Calculated properties

[DFT-PBEsol] SbB3N2P2 (P3m1): DOS within ~0.2 eV of E_F = 0.144 states/eV per atom
[rVV10] 2Ha-tantalum diselenide, -3% uniaxial strain along [11-20]: DOS within ~0.2 eV of E_F = 0.845 states/eV per atom, energy difference ΔE with respect to the unstrained lattice = 8.766 meV atom⁻¹, uniaxial stress σ (positive in tension) = -4.267 GPa
[DFT-PBEsol] MnFe3Si4 (R3): DOS within ~0.2 eV of E_F = 0.782 states/eV per atom, spin polarization near the Fermi level = -20.67 %, largest local spin magnetic moment μ_spin = 0.513 μ_B
[DFT-r2SCAN] MgIrRhAl (F-43m), +1% biaxial strain in the (001) plane: DOS within ~0.2 eV of E_F = 0.247 states/eV per atom, ⟨v_F⟩ = 9.947 10⁵ m/s, energy difference ΔE with respect to the unstrained lattice = 3.021 meV atom⁻¹, direction-averaged in-plane stress σ_ip (positive for tension) = 3.570 GPa
[DFT-PBEsol] Ti2MoS6, sheet, on the lattice of W2MoS6: DOS within ~0.2 eV of E_F = 0.710 states/eV per atom
[DFT-PBEsol] Cr8Ni (No. 139): DOS within ~0.2 eV of E_F = 1.229 states/eV per atom, Hill shear modulus = 78.50 GPa, Young's modulus E in the Hill approximation = 214.7 GPa, single-crystal elastic constant C11 = 417.2 GPa, single-crystal elastic constant C12 = 199.1 GPa, single-crystal elastic constant C13 = 186.1 GPa
[DFT (LDA)] HfTa2S2Se4 (No. 156): DOS within ~0.2 eV of E_F = 0.601 states/eV per atom
[DFT-PBEsol] La2Ni2Au3 (No. 12): DOS within ~0.2 eV of E_F = 0.494 states/eV per atom
[DFT-r2SCAN] CsCl-type cobalt monosilicide (remark: doubtful: the average over energy may be far from the value at the Fermi level itself, and can even change the other way): DOS within ~0.2 eV of E_F = 0.518 states/eV per atom
[DFT-r2SCAN] tungsten (No. 229), -0.75% uniaxial strain along [111]: DOS within ~0.2 eV of E_F = 0.390 states/eV per atom, ⟨v_F⟩ = 8.459 10⁵ m/s, energy difference ΔE with respect to the unstrained lattice = 1.352 meV atom⁻¹, uniaxial stress σ (positive in tension) = -3.501 GPa
[DFT-HSE06] Rh6CoPt (No. 65): DOS within ~0.2 eV of E_F = 0.691 states/eV per atom, spin polarization near the Fermi level = -2.77 %, largest local spin magnetic moment μ_spin = 2.493 μ_B
[DFT-PBEsol] Pt4Cu3 (No. 146), -1% uniaxial strain along [1-100]: DOS within ~0.2 eV of E_F = 0.806 states/eV per atom, energy difference ΔE with respect to the unstrained lattice = 1.037 meV atom⁻¹, uniaxial stress σ (positive in tension) = -2.050 GPa
[optB88-vdW] YGe3 (Cmcm): DOS within ~0.2 eV of E_F = 0.323 states/eV per atom
[MS2] ZrCr2SiC4 (P3m1): DOS within ~0.2 eV of E_F = 0.467 states/eV per atom
[DFT-PBEsol] Zr2RhNiCu2In2 (No. 115): DOS within ~0.2 eV of E_F = 0.633 states/eV per atom
[DFT-PBEsol] Mn2Co3Ge (No. 164): DOS within ~0.2 eV of E_F = 0.347 states/eV per atom, spin polarization near the Fermi level = 99.80 %, largest local spin magnetic moment μ_spin = 2.904 μ_B, magnetocrystalline anisotropy energy (positive for an easy axis) = 0.019 meV atom⁻¹, MAE density (easy axis if positive) = 0.265 MJ/m³, μ_orb of the most magnetic element = 0.012 μ_B